GaPd$_{4}$Sc$_{2}$Y (R-3m); r²SCAN (remark: metallic, and in good metals electrons carry most of the heat); bulk over shear modulus 3.32; longitudinal sound speed 4.20 km/s; transverse sound speed 1.95 km/s; mean sound speed 2.19 km/s; Debye temperature 248 K; minimum lattice thermal conductivity 0.65 W/(m K)
Ir$_{3}$Ru (I4/mmm); r²SCAN; permittivity at 633 nm (ε1) -24; permittivity at 633 nm (ε2) 41
Be$_{2}$PH (Pm); r2SCAN+SOC; valence spin splitting 25 meV; conduction spin splitting 0.00 meV
Sr4Th3ZrN8 (R-3m); r2SCAN shifted to the HSE06 gap; calculated onset above band gap 0.06 eV; onset of direct absorption at 10 per μm 2.23 eV; direct absorption at 589 nm 8.4 per μm; efficiency of an ideal solar cell 0.5 μm thick by direct absorption 30.6 %
Sn$_{5}$Sr$_{4}$Ge$_{2}$ (P2/m); r²SCAN; electrons per atom (filled shells, Sn 5s) 1.6; band centre from the Fermi level (filled shells, Sn 5s) -7.14 eV; electrons per atom (filled shells, Sn 5p) 3.1; band centre from the Fermi level (filled shells, Sn 5p) -2.32 eV; electrons per atom (filled shells, Ge 4s) 1.5; band centre from the Fermi level (filled shells, Ge 4s) -8.83 eV
FrK2PtO2 (Pnnm); r²SCAN; mean electron mass 6.70 electron masses
Ir$_{3}$LaP (I4mm); r²SCAN; mean Bader basin volume (La) 18.4 Å³; mean Bader basin volume (Ir) 18.8 Å³; mean Bader basin volume (P) 12.5 Å³
IrMo$_{2}$Ti$_{8}$ (C2/m); r²SCAN; shear modulus 59.7 GPa; Young's modulus 158 GPa; Poisson ratio 0.33; density 7.17 g/cm³; hydrostatic bulk modulus 151 GPa; universal anisotropy index 0.07
K2LiCuH4 (Fddd); r²SCAN; nearest neighbours (Cu–H) 1.65 Å; nearest neighbours (Li–H) 1.84 Å; nearest neighbours (K–H) 2.90 Å
Sn$_{3}$Rh$_{2}$ (P6$_{3}$/mmc); r²SCAN; mean Bader basin volume (Rh) 20.3 Å³; mean Bader basin volume (Sn) 20.5 Å³
Zn$_{2}$Pt$_{8}$As (P4/mmm); r²SCAN; absorption of a small sphere in water (400 to 700 nm) 12 μm²/μm³; absorption of a small sphere in water (700 to 1350 nm) 3.2 μm²/μm³
NaK$_{3}$Cs$_{4}$Br$_{8}$ (R-3m); r2SCAN+rVV10; quadrupole coupling size (Na) 0.386 MHz; highest NQR line (Na) 0.193 MHz
Ag$_{2}$Pd$_{3}$Mn (Cmmm); r²SCAN; field gradient Vzz (Mn) -0.92 ×10²¹ V/m²; field gradient's asymmetry (Mn) 0.21; quadrupole coupling size (Mn) 7.33 MHz; highest NQR line (Mn) 2.18 MHz
SrP$_{2}$O$_{6}$ (C2/c); HSE; calculated band gap 7.59 eV [measured: SrP2O6 (amorphous): optical gap = 6.8 eV (metaphosphate glass, thin sample, edge at 180 nm, VUV transmission edge)]
Sn$_{2}$AlZnAs$_{4}$ (I-42m), Sn-119 Mossbauer data; r2SCAN+rVV10; isomer shift against CaSnO3 or SnO2 (Sn) 2.24 mm/s; quadrupole splitting (Sn) 0.22 mm/s; field gradient Vzz (Sn) -2.61 ×10²¹ V/m²; field gradient's asymmetry (Sn) 0.00
IrMnCrGe (F-43m); r²SCAN; unscreened plasma energy of free electrons 2.51 eV; lowest plasmon 19.87 eV; sunlight absorbed by an opaque piece 52 %; daylight through a 10 nm film 24 %; mean interband ε2 from 800 to 2500 nm 17
Ni$_{2}$TaTeSe (Pnma); r2SCAN+rVV10; absorption of a small sphere in water (400 to 700 nm) 13 μm²/μm³; absorption of a small sphere in water (700 to 1350 nm) 3.6 μm²/μm³
Y$_{2}$SiI$_{2}$ (R-3m); r2SCAN+rVV10; electron mass (in the ab plane) 0.24 m_e; electron mass (along c) 7.7 m_e
green phase CuTm2BaO5; r²SCAN; net moment without 4f moments 0.00 μB per formula unit
AlMn$_{8}$Zr$_{2}$Hf (P3m1); r²SCAN; sizes of spin moments (with spin-orbit coupling, Hf) 0.22 μB; sizes of spin moments (with spin-orbit coupling, Zr) 0.25 μB
AgNaCsCl$_{3}$ (P2$_{1}$/m); r2SCAN+rVV10; mean electron mass 0.60 electron masses
CaMgPt2Ge2 (P-3m1); r²SCAN; plasma frequency 5.82 eV; rms Fermi velocity 8.19 ×10⁵ m/s; resistivity times mean free path 12.8 ×10⁻¹⁶ Ω m²; lowest plasma frequency 3.26 eV; highest plasma frequency 6.75 eV; resistivity times mean free path along best axis 9.98 ×10⁻¹⁶ Ω m²
PtTh$_{3}$ (Cmcm); r²SCAN; interband ε2 (3 eV) 9.9; interband ε2 (5 eV) 8.7
LaCrSi (Pnma); r²SCAN; net moment 0.00 μB per atom